First-principles data

HfO2 (amorphous, 6.7 surface OH per nm²), Cl atom (bonded to Si, and to Hf of the surface; one of 2 alike) of intact adsorbed SiMeCl3, 0.84 nm⁻² coverage by r²SCAN ΔSCF on r²SCAN+rVV10 geometries (remark: not checked against measurements; one small patch, and a learned potential made the glass; at best metastable, as a reacted form is lower; a bond of the surface opens) -> core-level Cl 2p3/2 binding-energy shift (relative to Cl bonded to Si in gaseous SiMeCl3) -2.90 eV, initial-state part of the Cl 2p3/2 shift (relative to Cl bonded to Si in gaseous SiMeCl3) -1.51 eV, final-state (screening) part of the Cl 2p3/2 shift (relative to Cl bonded to Si in gaseous SiMeCl3) -1.39 eV
pristine β-Si3N4(10-10), Cl atom (in AlCl; bonded to Al) of reacted AlCl3 (split into AlCl (on N) and 2 × Cl (on Si)), 0.76 nm⁻² coverage by r²SCAN ΔSCF on r²SCAN+rVV10 geometries (remark: not checked against measurements; other products may be lower) -> chemical shift ΔE_b of the chlorine 2p3/2 binding energy relative to chlorine bonded to aluminum in AlCl3 vapour -1.33 eV, initial-state contribution to the chlorine 2p3/2 chemical shift from chlorine bonded to aluminum in AlCl3 vapour -0.25 eV, final-state term of ΔBE(Cl 2p3/2) vs. gas-phase AlCl3 (reference Cl bonded to Al) -1.08 eV
clean amorphous Al2O3 surface, Cl atom (in Cl3Zr; bonded to Zr; one of 2 alike) of reacted ZrCl4 (split into Cl3Zr (on Al and O) and Cl (on Al)), 0.90 nm⁻² coverage by r²SCAN ΔSCF on r²SCAN+rVV10 geometries (remark: not checked against measurements; one small patch, and a learned potential made the glass; other products may be lower) -> chemical shift ΔE_b of the chlorine 2p3/2 binding energy relative to chlorine bonded to zirconium in ZrCl4 vapour -1.08 eV, initial-state contribution to the chlorine 2p3/2 chemical shift from chlorine bonded to zirconium in ZrCl4 vapour -0.24 eV, final-state term of ΔBE(Cl 2p3/2) vs. gas-phase ZrCl4 (reference Cl bonded to Zr) -0.84 eV
Rh(111) (clean surface), Cl atom (in Cl2MoO; bonded to Mo) of reacted MoOCl4 (split into Cl2MoO (on Rh) and 2 × Cl (on Rh)), 1.01 nm⁻² coverage by RPBE ΔSCF on r²SCAN+rVV10 geometries (remark: not checked against measurements; other products may be lower) -> ΔBE(Cl 2p3/2) vs. Cl bonded to Mo in MoOCl4(g) (adsorbate-free surface work function Φ added) -2.48 eV
α-cristobalite SiO2(101) slab with single (Q3) silanols at a coverage of 4.9 nm⁻², Cl atom (in Cl2HOV; bonded to V; one of 2 alike) of the adsorbed product of the step O-VCl3* + H2O → O-VCl2(OH)* + HCl (earlier: VCl4 binds at O-H and loses Cl as HCl), 0.61 nm⁻² coverage by r²SCAN ΔSCF on r²SCAN+rVV10 geometries (remark: not checked against measurements; the product may have lower forms) -> chemical shift ΔE_b of the chlorine 2p3/2 binding energy relative to chlorine bonded to hydrogen in HCl vapour -2.77 eV, initial-state contribution to the chlorine 2p3/2 chemical shift from chlorine bonded to hydrogen in HCl vapour -0.48 eV, final-state term of ΔBE(Cl 2p3/2) vs. gas-phase HCl (reference Cl bonded to H) -2.29 eV
Si(111)-2×2 with adatoms plus rest atoms, clean, Cl atom (bonded to Hf; Cl-Hf 2.30 Å) of intact adsorbed HfCl4, 0.65 nm⁻² coverage by r²SCAN ΔSCF on r²SCAN+rVV10 geometries (remark: not checked against measurements; the real surface's full reconstruction is left out; partly dissociated, with a bond stretched by over 18%; at best metastable, as a reacted form is lower) -> chemical shift ΔE_b of the chlorine 2p3/2 binding energy relative to chlorine bonded to hafnium in HfCl4 vapour -2.00 eV, initial-state contribution to the chlorine 2p3/2 chemical shift from chlorine bonded to hafnium in HfCl4 vapour -0.37 eV, final-state term of ΔBE(Cl 2p3/2) vs. gas-phase HfCl4 (reference Cl bonded to Hf) -1.63 eV
clean m-ZrO2(-111), Cl atom (bonded to Ta, and to Zr of the surface; one of 2 alike) of intact adsorbed TaCl5, 0.75 nm⁻² coverage by PBEsol ΔSCF on r²SCAN+rVV10 geometries (remark: not checked against measurements) -> Cl 2p3/2 CLS relative to gas-phase TaCl5 (Cl bonded to Ta, averaged over 5 atoms) -2.09 eV
pristine β-Ga2O3(010), Cl atom (bonded to 2 Ga of the surface) of reacted BCl3 (split into BCl2 (on Ga and O) and Cl (on Ga)), 0.73 nm⁻² coverage by r²SCAN ΔSCF on r²SCAN+rVV10 geometries (remark: not checked against measurements; the surface is metastable, as it has a lower form; other products may be lower) -> chemical shift ΔE_b of the chlorine 2p3/2 binding energy relative to chlorine bonded to boron in BCl3 vapour -1.69 eV, initial-state contribution to the chlorine 2p3/2 chemical shift from chlorine bonded to boron in BCl3 vapour 0.13 eV, final-state term of ΔBE(Cl 2p3/2) vs. gas-phase BCl3 (reference Cl bonded to B) -1.82 eV
bare Pt(111), Cl atom (in BCl2; bonded to B) of the adsorbed product of the step BCl3 → BCl2* + Cl*, coverage 0.94 per nm² by r²SCAN ΔSCF on r²SCAN+rVV10 geometries (remark: not checked against measurements; the program warned about the relaxation's electronic state; the product may have lower forms) -> ΔBE(Cl 2p3/2) vs. Cl bonded to B in BCl3(g) (adsorbate-free surface work function Φ added) -2.75 eV, Cl 2p3/2 BE shift, initial-state part (adsorbate-free surface WF added, reference: Cl bonded to B in gas-phase BCl3) -0.04 eV, electronic relaxation part of the work-function-corrected chlorine 2p3/2 XPS shift vs. Cl attached to B in BCl3 vapour (Φ of the adsorbate-free surface added) -2.71 eV
bare anatase TiO2(101), Cl atom (bonded to Si, and to Ti of the surface) of intact adsorbed SiMe3Cl, coverage 0.86 per nm² by HSE06 ΔSCF on r²SCAN+rVV10 geometries (remark: not checked against measurements; at best metastable, as a reacted form is lower) -> Cl 2p3/2 binding energy shift relative to Cl bonded to Si in gas-phase trimethylchlorosilane -0.10 eV
bare, unpassivated (10-10) GaN, Cl atom (bonded to Al, and to Ga of the surface) of intact adsorbed AlMe2Cl, 1.01 nm⁻² coverage by r²SCAN ΔSCF on r²SCAN+rVV10 geometries (remark: not checked against measurements; at best metastable, as a reacted form is lower) -> Cl 2p3/2 BE shift from gas-phase Al(CH3)2Cl Cl bonded to Al -0.97 eV, initial-state part of the Cl 2p3/2 shift (relative to Cl bonded to Al in gaseous AlMe2Cl) 0.85 eV, final-state (screening) part of the Cl 2p3/2 shift (relative to Cl bonded to Al in gaseous AlMe2Cl) -1.82 eV